Simulation summary

Q: What does HSE06 give for KNaCu₂Se₂ (No. 164)?
A: The calculated band gap is 1.30 eV.